Simulation summary

Q: What does TM give for monoclinic CuScBaSe3 (010) (space group P21/m, No. 11) (8.0 Å thick film)?
A: The computed band gap is 1.67 eV.

Task: estimate the PBEsol+DMFT result for the (001) surface of CoCr2Se4 (space group C2/m) (5.4 Å film).
Answer: computed band gap 0.00 eV

Task: estimate the HSE06 result for a thin (100)-oriented layer of Zn2SrAs2 (thickness ≈ 8 Å, indices referred to the ordered cell, Bi substituted for the outermost As).
Answer: computed band gap 0.00 eV

Q: What does HSE06 give for a (001) slab of orthorhombic magnesium orthosilicate (Mg2SiO4) (space group Fddd, No. 70) (8.1 Å thick film)?
A: The computed band gap is 4.92 eV.
When bulk Mg2SiO4 (forsterite, Pnma) is measured, the optical gap is 7.5 eV (single crystal, onset of absorption, possibly excitonic, band gap may be higher, optical transmission).

Q: What does HSE06 give for a thin (001)-oriented layer of Pb8Te (~10 Å thick)?
A: The computed band gap is 0.00 eV.

Task: estimate the GGA-PBEsol result for monoclinic Pb2HgBr4 (001) (space group C2/m, No. 12) (7.2 Å thick film).
Answer: computed band gap 1.52 eV

Q: What does WC give for a (11-20) film of Sc4Pt2CuZn (about 9 Å thick ({110} on the underlying cubic axes), with Au for the outermost Cu)?
A: The computed band gap is 0.00 eV.

Q: What does HSE06 give for monoclinic Cu2Ge3O8 (100) (space group C2/m, No. 12) (14.4 Å thick film) (remark: not the ground state)?
A: The computed band gap is 2.73 eV.